DFT results

Task: estimate the PBE0-D3(BJ) on r2SCAN+rVV10 geometries result for one Ne atom in La₂Si₂O₇ with an amorphous structure (at one cell's bottleneck, in a ring of 3 La, 1 Si and 4 O atoms, centred 1.3 Å from the nearest atom of the undisturbed glass, closest contact Ne to O 2.42 Å) (remark: not checked against measurements; a learned potential made the glass; bonds of the glass change; a structure isn't fully relaxed).
Answer: activation energy for diffusion, from the most stable site to the top of the easiest path through the glass 1.61 eV